the gas-phase reaction W(CO)5(N2) → W(CO)5 + N2 was studied in CCSD(T)//PBE0-D3(BJ), where its bond dissociation enthalpy at 298 K equals 94.7 kJ/mol.
Within r²SCAN, the F interstitial at the (101)[010] symmetric tilt GB of θ-CuAl₂ (solute coverage 1.08 atoms/nm²) (remark: not checked against measurements; a lower structure of the clean boundary exists) is found to have a segregation energy from the same sort of site in bulk CuAl2 (negative if bound) (most stable site) of -0.66 eV.
ZrCl4 adsorbed on Si(100)-(2×1), with one OH and one H on each dimer, and every OH on the same side of the row (coverage 0.85 per nm², intact) was studied in RPA+rSE@PBEsol//r2SCAN+rVV10 (remark: not checked against measurements), where its adsorption energy (negative if bound) equals -1.39 eV.
Al₈Mo₃ (space group C2/m) was studied in RPBE + Boltzmann transport (remark: the same calculation in r2SCAN missed its lab check; it has a gap in HSE06, so may be no metal), where its phonon-limited resistivity at 673 K (xx, along a) equals 320 μΩ cm, its phonon-limited resistivity at 673 K (yy, along b) equals 728 μΩ cm, its phonon-limited resistivity at 673 K (zz) equals 357 μΩ cm, its phonon-limited resistivity at 673 K (xz) equals -98.7 μΩ cm and its phonon-limited resistivity at 673 K (averaged over directions) equals 382 μΩ cm.
Decohesion between adjacent (112̄0) planes in silicon nitride (space group P6₃/m) (β-Si₃N₄ prototype, two N-terminated fracture surfaces made by partitioning the atoms of a single plane between them) was studied in r²SCAN (remark: this cut was chosen for its relaxed work, and a flat one may break fewer bonds), where its traction (at a rigid opening of 0.15 Å) equals 38.2 GPa, its traction (at a rigid opening of 0.3 Å) equals 55.0 GPa, its traction (at a rigid opening of 0.45 Å) equals 60.0 GPa, its traction (at a rigid opening of 0.6 Å) equals 58.5 GPa, its traction (at a rigid opening of 0.8 Å) equals 52.0 GPa and its traction (at a rigid opening of 1.05 Å) equals 41.5 GPa.
La solute atom at an Ta lattice site, coherent TB on (112), in tantalum (space group Im3̄m) (with an in-plane translation away from the ideal structure) was studied in PBEsol on r2SCAN geometries (remark: not checked against measurements), where its segregation energy (on the site nearest the fault plane, negative if bound) equals -0.100 eV and its segregation energy (on the lowest site near the fault, negative if bound) equals -0.101 eV.
Within CCSD(T)//ωB97X-D3(BJ), the gas-phase dissociative electron attachment e⁻ + TaH2Cl2 → TaHCl2 + H⁻ (remark: not checked against measurements) is found to have a thermochemical threshold energy at 0 K of 2.25 eV.
A Ga atom (bonded to 4 O at 1.81 to 1.92 Å) in Ga-Zn-O in the amorphous phase (Ga:Zn at. ratio 2:1) (defect-free, melt-quenched sample 2) was studied in HSE06 on r2SCAN geometries (remark: such values missed their lab check; a learned potential made the glass), where its quadrupole coupling C_Q of ⁷¹Ga equals 12.1 MHz.
heavily cadmium-doped InAs (F-43m, 1.1×10²¹ dopant atoms/cm³ on 6.25% of the indium sites) (periodic dopant array, charge state q = 0, cell fixed to the undoped r2SCAN+rVV10 lattice, no SOC) was studied in TASK on r2SCAN geometries (remark: not checked against measurements), where its band velocity relative to the undoped band's (corrected for the array's band folding, at the Fermi surface) equals 0.99, its spectral weight kept by the unfolded band (at the Fermi surface) equals 87 %, its share of the band on Cd (at the Fermi surface) equals 4.5 % and its share of the band on the replaced atom before doping (at the Fermi surface) equals 1.6 %.
dissociative electron attachment to gas-phase GeH₃ yielding GeH₂⁻ + H was studied in B2GP-PLYP-D3(BJ)//ωB97X-D3(BJ) (remark: not checked against measurements), where its thermochemical threshold energy at 0 K equals 1.38 eV.
Within LAK on r2SCAN geometries, an O atom (bonded to 1 In, 2 Ga and 1 Zn at 1.87 to 2.33 Å) in amorphous InGaZnO₄ with a low mass density of 4.75 g cm⁻³ (defect-free, melt-quenched sample 1) (remark: such values missed their lab check; a learned potential made the glass) is found to have a quadrupole coupling C_Q of ¹⁷O of -2.98 MHz.
The reaction [C2H3O2]* + Hf(MeCp)2Me(OMe) → Me* + [C2H3O2]Hf(MeCp)2(OMe)* (Hf(MeCp)2Me(OMe) = methoxo(methyl)bis(methylcyclopentadienyl)hafnium) at a full inhibitor layer of acetic acid (bound by AcOH + OH* → C2H3O2* + H2O; 6.7 per nm²) on a-HfO₂ with a surface OH coverage of 6.7 per nm² (1.19 nm² surface unit cell) was studied in r2SCAN+rVV10 (remark: one patch of a glass that a learned potential made; other bonds change too), where its Bader charge of the reacting O atom at the transition state equals -1.30 e and its Bader charge of the reacting C atom at the transition state equals -0.53 e.
Within PBE0-D3(BJ)//ωB97X-D3(BJ), the gas-phase dissociative ionization e⁻ + Ge(SH) → Ge + SH⁺ + 2 e⁻ (remark: not checked against measurements; an atom's spin-orbit lowering may be too small) is found to have a thermochemical threshold energy at 0 K of 13.74 eV.
Within HSE06-D3(BJ)//r2SCAN+rVV10, the reaction O-AlEt2* + NH3 → O-AlEt(NH2)* + C2H6 (co-reactant's ligand exchange; following O-H* + AlEt3 → O-AlEt2* + C2H6; the grafted Al is bonded to one O and one OH of the surface) on α-cristobalite SiO₂(101) with single silanols (one OH per surface Si) at 4.9 per nm² (surface cell area 1.63 nm²) (remark: r2SCAN+rVV10 missed its lab check on barriers) is found to have an activation barrier (from the adsorbed state) of 0.87 eV, a transition-state energy (relative to the separated reactants) of -0.22 eV and a reverse barrier (from the adsorbed products) of 0.64 eV.
the electron-induced heterolytic cleavage ScH₃ → ScH₂⁺ + H⁻ in the gas phase was studied in ωB97M-V//ωB97X-D3(BJ) (remark: not checked against measurements; a ground state's spin is unsure), where its thermochemical threshold energy at 0 K equals 8.92 eV.
Within PBE0-D3(BJ)//ωB97X-D3(BJ), the gas-phase ion-pair formation e⁻ + Ta(OMe)4 → Ta(OMe)3⁺ + OCH3⁻ + e⁻ (remark: not checked against measurements) is found to have a thermochemical threshold energy at 0 K of 8.01 eV.
Within LDA, Hf₀.₅Zr₀.₅O₂:Ca (3.12 cat%) in the monoclinic P21/c phase with compensating V_O on 1.56% of sites (zero stress, one Zr₁₆Hf₁₅CaO₆₃ special quasirandom structure (SQS)) (remark: not checked against measurements) is found to have an energy relative to the polar Pca21 phase of -36.7 meV per formula unit.
The reaction O(surface) + 2 HCl(g) → 2 Cl(surface) + H2O(g) on NiO(100) from a bare start, with 5.8 O per nm² substituted, each by 2 Cl (surface unit cell of 1.38 nm²) was studied in HSE06//r2SCAN+rVV10 (remark: not checked against measurements; a rebuilt layer, which a real surface needn't reach), where its mean reaction energy (from zero up to this coverage) equals -1.21 eV and its mean reaction energy (from 2.9 per nm² up to this coverage) equals -1.25 eV.
Within HSE06, the Oᵢ–Hᵢ center in A-type lanthanum oxide (charge 0, spin 1/2, about Cs symmetry, nucleus: O with 4 La at 2.35 to 2.50 Å, 2.7 Å from the atom with the most spin) (remark: this charge is never the stable one) is found to have an isotropic ¹⁷O hyperfine coupling a of -2.41 MHz, an axial ¹⁷O hyperfine coupling b (A∥ = a + 2b) of -2.86 MHz, a quadrupole coupling eQVzz/h of ¹⁷O of -1.00 MHz, a field-gradient asymmetry η of 0.09, a net spin on the atom (in its Voronoi cell) of 0.015 electrons and a net p spin on the atom (in its PAW sphere) of 0.013 electrons.
Within HSE06, the O adatom on freestanding 1L-WSe₂ (2H, biaxial strain ε = +4%) (remark: the same atoms are lower as another defect; such values missed their lab check) is found to have a transition level above valence band (+1/0) of -0.28 eV, a transition level below conduction band (+1/0) of 1.76 eV and a transition level relative to the vacuum level (+1/0) of -5.87 eV.
Within r2SCAN with spin–orbit coupling + Boltzmann transport with a constant mean free path, zirconium thallium carbide MAX phase (r2SCAN lattice parameters and atomic positions) (remark: the same calculation in r2SCAN missed its lab check; so anisotropic that a polycrystal's value can lie far from the mean) is found to have an ordinary weak-field Hall coefficient at 295 K (negative if electron-like) (field along a) of 17.6 ×10⁻¹⁰ m³/C, an ordinary weak-field Hall coefficient at 295 K (negative if electron-like) (field along c) of 4.71 ×10⁻¹⁰ m³/C and an ordinary weak-field Hall coefficient at 295 K (negative if electron-like) (averaged over directions) of 13.3 ×10⁻¹⁰ m³/C.
the EI fragmentation pathway TaO + e⁻ → Ta⁺ + O + 2e⁻ (gas phase) was studied in r2SCAN-D4//ωB97X-D3(BJ) (remark: not checked against measurements; an atom's spin-orbit lowering may be too small), where its thermochemical threshold energy at 0 K equals 15.40 eV.
OH elimination from gaseous GeF(OH)₂⁺ yielding GeF(OH)⁺ was studied in ωB97M-V//ωB97X-D3(BJ) (remark: not checked against measurements), where its dissociation energy at 0 K equals 4.05 eV.
Ni_Si in sinoite (disilicon dinitride oxide) (lowest-energy structure taken separately for each charge) was studied in r²SCAN (remark: the spin is unsure; the supercell may bias an open shell's anisotropy; not checked against measurements), where its slope of the formation energy with tensile biaxial strain in the (001) plane (charge 0) equals -99 meV/% and its slope of the formation energy with tensile strain under uniaxial stress along [100] (charge 0) equals -57 meV/%.
Within HSE06, an added O atom (bonded to 1 H at 0.97 Å and 1 Si at 1.63 Å with an angle of 120°; 0.3 Å into the amorphous Si4O5N2 from the interface) at a Si dangling bond (backed by three Si, a model of the Pb1 centre) with added OH (charge 0; 0.1 Å into the amorphous Si4O5N2 from the interface) in a stack of Si4O5N2 on Si(001) (remark: one small model of the interface) is found to have an intrinsic-atomic-orbital (IAO) charge of O (ground state) of -0.82 e.
gaseous CoH2Cl (name: chlorodihydridocobalt) was studied in ωB97M-V//ωB97X-D3(BJ) (remark: a ground state's spin is unsure; a species has a lower, rearranged form), where its change in the anion's energy on relaxing from the neutral's geometry equals -1.57 eV.
Within rev-vdW-DF2, the reaction cyclo[CCCCHCH]* → CCHCHCC* on Sc/Si-terminated ScSi(010) (axes c < a < b) is found to have a C-C distance in the transition state (breaking bond) of 2.30 Å, a magnitude of the transition state's imaginary frequency (rigid slab) of 261 cm-1, a net Bader charge on the adsorbate in the transition state of -2.86 e and a zero-point correction to the forward barrier of -0.07 eV.
Within r2SCAN-D4//ωB97X-D3(BJ), the gas-phase dissociative ionization e⁻ + InMe2(O2CH) → InMe2 + O2CH⁺ (rearranged) + 2 e⁻ (remark: not checked against measurements) is found to have a thermochemical threshold energy at 0 K of 12.17 eV.
Within r²SCAN, t-Hf₀.₅Zr₀.₅O₂ (P42/nmc) with 6.25% N on the anion sites and 3.12% compensating O vacancies (per O site) (zero stress, one Hf₁₆Zr₁₆O₅₈N₄ special quasirandom structure (SQS)) (remark: not checked against measurements; the tetragonal cell is distorted, and is tetragonal only on average; the cell is held, and may deform if free) is found to have a mean optical permittivity of 5.10.
The Hᵢ–Cl_C center in 4H-silicon carbide (4H polytype, charge 0, Cs symmetry, local vibrational mode: the highest of 3, mainly a stretch of Si-H) was studied in r²SCAN, where its isotope shift of the harmonic wavenumber (D in place of the defect's H) equals -635.3 cm-1 and its harmonic H/D wavenumber ratio (D in place of the defect's H) equals 1.397.
H hopping between interstitial positions in molybdenum phosphide (space group P6̄m2) was studied in r2SCAN+rVV10 on rescaled r2SCAN geometries (remark: not checked against measurements), where its migration barrier for diffusion along [001] (without zero-point energy) equals 1.44 eV and its migration barrier for diffusion along [001] (with zero-point energy from r2SCAN) equals 1.35 eV.
An In atom (neighbours O at 2.16, 2.17, 2.20, 2.24, 2.37 and 2.46 Å; nearest metal In at 3.08 Å; 5.22 Å from the defect) at an O vacancy (charge +1; the missing O was bonded to 2 In and 2 Ga; nearest metals Ga at 1.9 Å, In at 2.0 Å, In at 2.6 Å, Ga at 2.7 Å and Zn at 3.0 Å) in amorphous In-Ga-Zn oxide (In:Ga:Zn = 2:3:1) was studied in LAK on r2SCAN geometries (remark: not checked against measurements; a learned potential made the glass; the isotropic part lacks core polarization; this form is never the stable one in HSE06), where its isotropic ¹¹⁵In hyperfine coupling equals 26.7 MHz, its principal ¹¹⁵In hyperfine value (smallest in size) equals 25.8 MHz, its principal ¹¹⁵In hyperfine value (middle in size) equals 25.9 MHz and its principal ¹¹⁵In hyperfine value (largest in size) equals 28.2 MHz.